{"compound": "non-crystalline HfSiO4", "system": "reaction Hf-O + CH3OH → Hf-OCH3 + H-O of one molecule with one Hf-O bond, reaction at one typical 2.11 Å bond, where the attacked Hf has 6 O ligands and the departing O binds 1 Si and 2 Hf at 92° and 135° to that bond", "method": "PBE0-D3(BJ) on r²SCAN+rVV10 geometries", "remark": "the same calculation in r2SCAN+rVV10 missed its lab check on reaction energies; a learned potential made the glass; other bonds change too; the search is unsure in glasses with a metal; the attacked bond doesn't fully break", "energy of reaction from the separated gas molecule and glass, negative when energetically favored [eV]": 1.48}
{"compound": "reaction Ni(tmeda)Cl2* + Al* → Ni(tmeda)Cl* + AlCl* on Al-terminated Ni2Al3(10-11)", "system": "tmeda: tetramethylethylenediamine", "method": "optB88-vdW//rev-vdW-DF2", "remark": "this method puts whole depositions too far uphill", "ΔE_rxn (species adsorbed separately) [eV]": -0.27}
{"compound": "β-Si3N4(0001) with surface densities of 6.0 NH2/nm² and 6.0 NH/nm²", "system": "etch step (*N)SiF3 + ClF3(g) → *N(ClF2) + SiF4(g) (ClF3 breaking the last Si-N back bond; once the site has reacted with 2 HF), surface area of 1.50 nm² per cell", "method": "RPBE//r²SCAN+rVV10", "remark": "not checked against measurements", "ΔE_r from isolated reactants to desorbed products [eV]": -2.40}
{"compound": "otherwise clean Si(001)-(2×1) surface", "system": "reaction SiHCl2* → SiHCl* + Cl* (decomposition of an adsorbed fragment; the group's Cl moves to a surface Si atom that is three or more bonds from its site, and its Si atom bonds to a surface Si atom that is two bonds from its site) at the two atoms of one dimer (Si-SiHCl2 and Si-H), A = 2.36 nm² per surface cell", "method": "HSE06-D3(BJ)//r²SCAN+rVV10", "remark": "not checked against measurements; the reference surface relaxed to a lower form", "ΔE_rxn, product at the best site found [eV]": -0.76}
{"compound": "the reaction HCOOH* → HCO* + OH* on Mo(321) precovered with 1.2 PhEt per nm²", "system": "1.67 nm² cell, PhEt: ethylbenzene", "method": "optB88-vdW//rev-vdW-DF2", "remark": "not checked against measurements", "ΔE_rxn (species adsorbed separately) [eV]": -1.76}
{"compound": "reaction Ti(N(CH3)2)2(NH)Cl* → Ti(N(CH3)2)2(HCl)N* on N/Ti-terminated TiN(100)", "method": "optB88-vdW//rev-vdW-DF2", "remark": "this method puts whole depositions too far uphill", "ΔE_rxn (species adsorbed separately) [eV]": 2.65}
{"compound": "GaF3(01-12) + 1 GaF3 unit", "system": "ligand transfer F* + Hhfac → hfac* + HF, which hands hfac to the added Ga atom (originally bonded to 6 F), surface area of 2.01 nm² per cell", "method": "HSE06-D3(BJ)//r²SCAN+rVV10", "remark": "not checked against measurements; a surface atom is also pulled from its site", "ΔE_r from isolated reactants to desorbed products [eV]": -0.30, "ΔE from separated reactants to adsorbed products, prior to desorption [eV]": -0.76, "desorption energy (E_des) of the gas-phase product [eV]": 0.45}
{"compound": "cyclo[CH2CH2CHCHCHCHCHCH](ads) → cyclo[CH2CHCHCHCHCHCHCH](ads) + H(ads) on Al/Cu-terminated CuAl(001) (η2 phase, axes b < c < a)", "method": "RPBE//rev-vdW-DF2", "remark": "not checked against measurements", "ΔE_rxn (species adsorbed separately) [eV]": 0.54}
{"compound": "amorphous SiO2 with 4.1 OH per nm²", "system": "etch step (*O)3SiF + HF(g) + NH3(g) → (*O)2SiF2 + *OH + NH3(g) (HF breaking the Si-O back bond, with NH3 as the proton's relay), at a site where one Si atom starts bonded to F at 1.59, O at 1.60, O at 1.63, O at 1.63 Å, 1.45 nm² cell", "method": "r²SCAN+rVV10", "remark": "not checked against measurements; one patch of a glass that a learned potential made; one site of one small amorphous model; the reference surface relaxed to a lower form; the surface is metastable, as it has a lower form", "ΔE_r from isolated reactants to desorbed products [eV]": -1.08, "lowest reaction energy found among the sites, separated reactants to separated products [eV]": -1.66, "ΔE from separated reactants to adsorbed products, prior to desorption [eV]": -1.84}
{"compound": "Ir(cyclo-C(CH2CH2)CHCHCHCH)* → Ir* + cyclo-C(CH2CH2)CHCHCHCH* on Ir(100)", "method": "RPBE//rev-vdW-DF2", "remark": "this method puts whole depositions too far uphill; an adsorbate's ring lies on the surface, and has nearly left its metal", "ΔE_rxn (species adsorbed separately) [eV]": 0.09}
{"compound": "the reaction cyclo[CCHCHCHCH]* → CHCHCHCHC* on Al/Cu-terminated θ-CuAl2(101)", "method": "r²SCAN+rVV10//rev-vdW-DF2", "remark": "not checked against measurements", "ΔE_rxn (species adsorbed separately) [eV]": 0.60}
{"compound": "the reaction Ti(N(CH3)2)2Cl2* + SiH3* → Ti(N(CH3)2)2Cl* + SiH3Cl* on Si-terminated C49-TiSi2(021) (axes a < c < b)", "method": "r²SCAN+rVV10//rev-vdW-DF2", "remark": "this method puts whole depositions too far uphill", "ΔE_rxn (species adsorbed separately) [eV]": 0.98}
{"compound": "hydrogen-free a-SiOC containing 9 at.% carbon (Si42C10O64 cell)", "system": "reaction Si-O + CH3OH → Si-OCH3 + H-O of one molecule with one Si-O bond, min. found across such bonds", "method": "rev-vdW-DF2 on r²SCAN+rVV10 geometries", "remark": "the same calculation in r2SCAN+rVV10 missed its lab check on reaction energies; the glass is a bond-switching model", "energy of reaction from the separated gas molecule and glass, negative when energetically favored [eV]": -1.41}
{"compound": "CH3OH* → CH3* + OH* on CO-precovered Ru(0001) (5.9 CO/nm²)", "system": "in-plane cell area 1.02 nm²", "method": "optB88-vdW//rev-vdW-DF2", "remark": "not checked against measurements", "ΔE_rxn (species adsorbed separately) [eV]": -0.61}
{"compound": "(110) MgF2 surface", "system": "ligand transfer F* + SiCl3(CH3) → Cl* + SiFCl2(CH3), which hands Cl to a top Mg atom (originally bonded to 5 F), surface area of 1.58 nm² per cell", "method": "rev-vdW-DF2//r²SCAN+rVV10", "remark": "not checked against measurements; the ligand ends on another atom", "ΔE_rxn from the most strongly bound state found to the separated products [eV]": 0.97}
{"compound": "chlorinated α-Al2O3(0001) with 5.1 terminal Cl and 5.1 bridging OH per nm²", "system": "reaction O-H* + BCl3 → O-BCl2* + HCl (first ligand exchange), in-plane supercell area of 1.37 nm²", "method": "rev-vdW-DF2//r²SCAN+rVV10", "remark": "not checked against measurements; other bonds change too", "ΔE from infinitely separated reactants to infinitely separated products [eV]": 0.90, "reaction energy ΔE_r before product desorption, referenced to the separated reactants [eV]": 0.76, "desorption energy E_des of the gaseous product [eV]": 0.14}
{"compound": "(110) CuCl surface", "system": "ligand transfer Cl* + Ga(CH3)3 → CH3* + GaCl(CH3)2, which hands CH3 to a top Cu atom (originally bonded to 3 Cl), surface area of 1.60 nm² per cell", "method": "r²SCAN+rVV10", "remark": "not checked against measurements; other bonds change too; the product has a lower form; the whole slab distorted, so it may not be the real surface", "ΔE_r from isolated reactants to desorbed products [eV]": 0.81, "desorption energy (E_des) of the gas-phase product [eV]": 1.31}
{"compound": "bare Pt(111)", "system": "reaction AlMe2* → AlMe* + Me* (further dissociation; following AlMe3 → AlMe2* + Me*; the grafted Al is bonded to three Pt of the surface), 1.07 nm² cell", "method": "r²SCAN+rVV10", "remark": "not checked against measurements; a ligand had already left the adsorbed group, unlike in the equation; its electronic state is in doubt; the initial surface has a lower form; the starting fragment isn't quite the equation's; the starting surface has a lower form", "ΔE_rxn [eV]": 0.65, "ΔE_rxn, product at the best site found [eV]": 0.18}
{"compound": "splitting of adsorbed HCHO into adsorbed HCO and one hydrogen adatom on the nitrogen-terminated (10-11) plane of epsilon-phase TaN", "method": "optB88-vdW//rev-vdW-DF2", "remark": "not checked against measurements", "ΔE_rxn (species adsorbed separately) [eV]": -0.71}
{"compound": "Ru(CH3CH(CH2)CH3)Cl(CO)3* → Ru(CH3C(CH2)CH3)Cl(CO)3* + H* on the Al/Ru-terminated RuAl(110) surface", "method": "RPBE//rev-vdW-DF2", "remark": "this method puts whole depositions too far uphill; a ligand is bound by another atom than usual", "ΔE_rxn (species adsorbed separately) [eV]": -0.32}
{"compound": "the reaction CH2CHCH* + O* → CHCHCH* + OH* on Rh(100)", "method": "optB88-vdW//rev-vdW-DF2", "remark": "not checked against measurements", "ΔE_rxn (species adsorbed separately) [eV]": -0.29}
{"compound": "the reaction Mo(HBr)NBr3* → MoNBr3* + HBr* on Mo/N-terminated β-Mo2N(001)", "method": "r²SCAN+rVV10//rev-vdW-DF2", "remark": "this method puts whole depositions too far uphill", "ΔE_rxn (species adsorbed separately) [eV]": -0.16}
{"compound": "decomposition of SiHI3* into SiHI2* and I* over the Mo/Si-terminated (110) facet of MoSi2 in its tetragonal phase", "method": "r²SCAN+rVV10//rev-vdW-DF2", "remark": "not checked against measurements", "ΔE_rxn (species adsorbed separately) [eV]": -0.61}
{"compound": "hydroxylated anatase TiO2(001), with 4.7 terminal OH per nm²", "system": "reaction O-H* + (O)2Ti(NMe2)2* → (O)3Ti(NMe2)* + HNMe2 (later ligand exchange; following O-H* + Ti(NMe2)4 → O-Ti(NMe2)3* + HNMe2 and then O-H* + O-Ti(NMe2)3* → (O)2Ti(NMe2)2* + HNMe2; the grafted Ti is bonded to two O of the surface), 1.28 nm² cell", "method": "r²SCAN+rVV10", "remark": "not checked against measurements; other bonds change too; the proton has already passed before the step; the starting fragment isn't quite the equation's", "energy of reaction to the separated products [eV]": 0.62, "surface reaction energy excluding product desorption [eV]": -0.88, "E_des of the gaseous product [eV]": 1.50}